AlCo in Pm-3m, no. 221, Co randomly substituted for Al, 6.1 per 100 lattice sites, i.e. 12% of the Al sublattice, ferromagnetic initialization by GGA-PBEsol => shortest distance from Al to the nearest Al 2.79 Å, shortest distance from Al to the nearest Co 2.38 Å, shortest distance from Co to the nearest Co 2.36 Å